With DFT (r2SCAN), we obtain for GaBiO3 (space group Pm, No. 6) an average volume per atom of 13.0 A^3/atom.
Calculations on TiScN2 (space group P4/mmm, No. 123) with DFT (r2SCAN) yield an average volume per atom of 10.3 A^3/atom.